{"compound": "an extra W atom in amorphous Si4O5N2", "system": "Fermi level at mid-gap", "method": "r²SCAN+rVV10 on r²SCAN geometries", "remark": "not checked against measurements; a learned potential made the glass; no lower charge was tried", "thermodynamically stable charge state [e]": 0.00}
{"compound": "Co atom added to borophosphosilicate glass (3 B : 2 P : 14 Si)", "system": "Fermi level at mid-gap", "method": "r²SCAN", "remark": "not checked against measurements; the glass is a bond-switching model", "thermodynamically stable charge state [e]": 1}
{"compound": "Ir interstitial in a-GeSe", "system": "Fermi level at mid-gap", "method": "PBEsol on r²SCAN geometries", "remark": "not checked against measurements; a learned potential made the glass", "thermodynamically stable charge state [e]": 1}
{"compound": "InP", "space_group": "F-43m", "system": "In on P's site at the P core of the 90° Shockley partial, Burgers vector 1/6⟨112⟩, line along ⟨110⟩, glide plane (111), core structure: glide set, with the double-period reconstruction, one defect per 16.7 Å of line", "method": "HSE06 on r²SCAN geometries", "remark": "not checked against measurements", "stable q (core site, EF − EV = Eg/2) [e]": 0.00, "ground-state charge of the defect in bulk material away from the dislocation, EF at the middle of the band gap [e]": 1, "ε(0/-1) − E_VBM,bulk at the core [eV]": 0.99, "ε(-1/-2) − E_VBM,bulk at the core [eV]": 1.11, "charge transition level ε(+2/+1) in the bulk, relative to the VBM [eV]": 0.18, "charge transition level ε(+1/0) in the bulk, relative to the VBM [eV]": 0.73}
{"compound": "Ir interstitial in a-In2O3", "system": "Fermi level at mid-gap", "method": "HSE06 on r²SCAN geometries", "remark": "not checked against measurements; a learned potential made the glass; no lower charge was tried; the cell was lower at charge 0, +1, +2 and +3, which isn't counted; charge or spin leaves the guest in some cells; an electronic state is unsure", "thermodynamically stable charge state [e]": -1}
{"compound": "Mg interstitial in a-SnO2", "system": "Fermi level at mid-gap", "method": "r²SCAN+rVV10 on r²SCAN geometries", "remark": "not checked against measurements; a learned potential made the glass", "thermodynamically stable charge state [e]": 2}
{"compound": "extra Co atom in organosilicate glass (SiCOH) with CH2 as a quarter of its bridges", "system": "Fermi level at mid-gap", "method": "DD-PBE0 on r²SCAN geometries", "remark": "not checked against measurements; the glass is a bond-switching model", "thermodynamically stable charge state [e]": 1}
{"compound": "an extra Ir atom in amorphous ZrSiO4", "system": "Fermi level at mid-gap", "method": "PBEsol on r²SCAN geometries", "remark": "not checked against measurements; a learned potential made the glass", "thermodynamically stable charge state [e]": 1}